Simulation summary

B82-AlZr$_{2}$ (P6$_{3}$/mmc) was studied in r2SCAN, where its magnetic moment equals 0.0 Bohr magnetons per atom.
Within r2SCAN, half-Heusler NiScSb is found to have a magnetic moment of 0.0 Bohr magnetons per atom.
Na3Cu4S4 (Pbam) was studied in r2SCAN, where its magnetic moment equals 0.0 Bohr magnetons per atom.
Within r2SCAN+U, Sr2PbO4-type Mn$_{2}$GeO$_{4}$ is found to have a magnetic moment of 0.0 Bohr magnetons per atom.
Na3AlAs2 (Ibam) was studied in r2SCAN, where its magnetic moment equals 0.0 Bohr magnetons per atom.
Mo$_{3}$CuY$_{4}$Ba$_{8}$O$_{24}$ (I4/mmm) was studied in r2SCAN+U+rVV10, where its magnetic moment equals 0.0 Bohr magnetons per atom.
Within r2SCAN, Ga$_{12}$RuY$_{4}$ (Im$\bar{3}$m) is found to have a magnetic moment of 0.0 Bohr magnetons per atom.
Within HSE06, CoAl3O6 (R3) is found to have a magnetic moment of 0.0 Bohr magnetons per atom.
Zn$_{2}$CdCaTe$_{4}$ (I$\bar{4}$2m) was studied in r2SCAN+rVV10, where its magnetic moment equals 0.0 Bohr magnetons per atom.
CrAlGe (F222) was studied in r2SCAN, where its magnetic moment equals 0.2 Bohr magnetons per atom. When CrAlGe (TiSi2 type, orthorhombic, Fddd) is measured, the saturation moment per atom is 0.138 μB (5 K, Arrott plot).
GaAcO$_{3}$ (Pm$\bar{3}$m) was studied in r2SCAN, where its magnetic moment equals 0.0 Bohr magnetons per atom.
CuSr$_{2}$F$_{6}$ (Cmce) was studied in r2SCAN+U+rVV10 (remark: the magnetic order is undecided), where its magnetic moment equals 0.1 Bohr magnetons per atom.